1. rutile tantalum dioxide (P42/mnm, tetragonal): derived from our DFT code (r2SCAN) and from the RPA on formation and cohesion (on r2SCAN's orbitals) absolute deviation of the functional's formation energy E_f from the RPA value 0.098 eV atom⁻¹
2. Mg4Pd3 (R-3, rhombohedral): derived from our DFT code (r2SCAN) and from the RPA on formation and cohesion (on r2SCAN's orbitals) absolute deviation of the functional's formation energy E_f from the RPA value 0.003 eV atom⁻¹
3. Y2Hf2N3 (C2/m): derived from our DFT code (r2SCAN) and from the RPA on formation and cohesion (on r2SCAN's orbitals) absolute deviation of the functional's formation energy E_f from the RPA value 0.09 eV atom⁻¹
4. Sc3Sb2S (P-3m1, trigonal): derived from our DFT code (r2SCAN) and from the RPA on formation and cohesion (on r2SCAN's orbitals) absolute deviation of the functional's formation energy E_f from the RPA value 0.058 eV atom⁻¹
5. Zr2ZnC (P63/mmc): derived from VASP (r2SCAN) and from the RPA on formation and cohesion (on r2SCAN's orbitals) absolute deviation of the functional's formation energy E_f from the RPA value 0.001 eV atom⁻¹
6. TiV2 (P-3m1, trigonal): derived from our DFT code (r2SCAN) and from the RPA on formation and cohesion (on r2SCAN's orbitals) absolute deviation of the functional's formation energy E_f from the RPA value 0.145 eV atom⁻¹
7. NaIn8 (I4/mmm, tetragonal): derived from VASP (r2SCAN) and from the RPA on formation and cohesion (on r2SCAN's orbitals) absolute deviation of the functional's formation energy E_f from the RPA value 0.022 eV atom⁻¹
8. Sc2SbO (Pmmn): derived from our DFT code (r2SCAN) and from the RPA on formation and cohesion (on r2SCAN's orbitals) absolute deviation of the functional's formation energy E_f from the RPA value 0.06 eV atom⁻¹
9. C40 TaSi2 (P6422): derived from our DFT code (r2SCAN) and from the RPA on formation and cohesion (on r2SCAN's orbitals) absolute deviation of the functional's formation energy E_f from the RPA value 0.02 eV atom⁻¹
10. Pd5Au7 (C2/m, monoclinic): derived from our DFT code (r2SCAN) and from the RPA on formation and cohesion (on r2SCAN's orbitals) absolute deviation of the functional's formation energy E_f from the RPA value 0.018 eV atom⁻¹
11. antifluorite dimagnesium carbide: derived from our DFT code (r2SCAN) and from the RPA on formation and cohesion (on r2SCAN's orbitals) absolute deviation of the functional's formation energy E_f from the RPA value 0.081 eV atom⁻¹
12. HfZrSeS5 (Pm): derived from our DFT code (r2SCAN) and from the RPA on formation and cohesion (on r2SCAN's orbitals) absolute deviation of the functional's formation energy E_f from the RPA value 0.018 eV atom⁻¹
13. HfSi2 (hafnium disilicide) (P6422, hexagonal): derived from our DFT code (r2SCAN) and from the RPA on formation and cohesion (on r2SCAN's orbitals) absolute deviation of the functional's formation energy E_f from the RPA value 0.06 eV atom⁻¹
14. Bi4Au3O12 (Im-3): derived from our DFT code (r2SCAN) and from the RPA on formation and cohesion (on r2SCAN's orbitals) absolute deviation of the functional's formation energy E_f from the RPA value 0.078 eV atom⁻¹
15. fcc elemental mercury (Fm-3m, cubic): derived from VASP (r2SCAN) and from the RPA on formation and cohesion (on r2SCAN's orbitals) absolute deviation of the functional's formation energy E_f from the RPA value 0.016 eV atom⁻¹
16. Y2ZrN3 (P-3m1, trigonal): derived from our DFT code (r2SCAN) and from the RPA on formation and cohesion (on r2SCAN's orbitals) absolute deviation of the functional's formation energy E_f from the RPA value 0.069 eV atom⁻¹
17. rock-salt NbC (Fm-3m): derived from our DFT code (r2SCAN) and from the RPA on formation and cohesion (on r2SCAN's orbitals) absolute deviation of the functional's formation energy E_f from the RPA value 0.024 eV atom⁻¹
18. rocksalt barium monoxide: derived from our DFT code (r2SCAN) and from the RPA on formation and cohesion (on r2SCAN's orbitals) absolute deviation of the functional's formation energy E_f from the RPA value 0.05 eV atom⁻¹
19. Hf6ON (R-3, rhombohedral): derived from our DFT code (r2SCAN) and from the RPA on formation and cohesion (on r2SCAN's orbitals) absolute deviation of the functional's formation energy E_f from the RPA value 0.075 eV atom⁻¹
20. Rh2Ge3 (R-3c, rhombohedral): derived from our DFT code (r2SCAN) and from the RPA on formation and cohesion (on r2SCAN's orbitals) absolute deviation of the functional's formation energy E_f from the RPA value 0.065 eV atom⁻¹
21. HfRh6Si3P (P-6m2, hexagonal): derived from VASP (r2SCAN) and from the RPA on formation and cohesion (on r2SCAN's orbitals) absolute deviation of the functional's formation energy E_f from the RPA value 0.089 eV atom⁻¹
22. ScTiO (P4/nmm, tetragonal): derived from our DFT code (r2SCAN) and from the RPA on formation and cohesion (on r2SCAN's orbitals) absolute deviation of the functional's formation energy E_f from the RPA value 0.07 eV atom⁻¹
23. NaCl-type yttrium antimonide: derived from ABINIT (r2SCAN) and from the RPA on formation and cohesion (on r2SCAN's orbitals) absolute deviation of the functional's formation energy E_f from the RPA value 0.017 eV atom⁻¹
24. Zr3TiN4 (R-3m): derived from our DFT code (r2SCAN) and from the RPA on formation and cohesion (on r2SCAN's orbitals) absolute deviation of the functional's formation energy E_f from the RPA value 0.102 eV atom⁻¹